- antiparallel HfSe₂/GaSe heterobilayer with AbbA AcB stacking (HfSe₂ on top), bottom-up stacking notation, uppercase anions, strained into a commensurate 1×1 cell: LDA (remark: not checked against measurements) energy with respect to the AbbA BaC stacking configuration 50.64 meV per unit cell, vertical separation between the closest atomic planes of neighboring layers 3.649 Å, potential step ΔV (upper minus lower vacuum) -158.1 mV
- antiparallel bilayer of CdI2-type CaCl2 on InSe in AbbA AcB stacking, bottom-up stacking notation, uppercase anions, strained into a commensurate 1×1 cell: HSE06-D3(BJ) on r²SCAN+rVV10 geometries (remark: not checked against measurements; sensitive to the layer spacing, which this method didn't relax) energy with respect to the AbbA BaC stacking configuration 105.15 meV per unit cell
- an antiparallel bilayer of PtSe2 on GaSe midway between AbbA BaC and AbbA CbA stacking, sites lettered from the bottom, anions in capitals, strained to a common lattice: HSE06-D3(BJ) on r²SCAN+rVV10 geometries (remark: not checked against measurements; sensitive to the layer spacing, which this method didn't relax) energy with respect to the AbbA BaC stacking configuration 20.36 meV per unit cell
- antiparallel bilayer of HfS2 on GaS midway between AbbA BaC and AbbA CbA stacking, bottom-up stacking notation, uppercase anions, strained into a commensurate 1×1 cell: HSE06-D3(BJ) on r²SCAN+rVV10 geometries (remark: not checked against measurements; sensitive to the layer spacing, which this method didn't relax) energy with respect to the AbbA BaC stacking configuration 9.96 meV per unit cell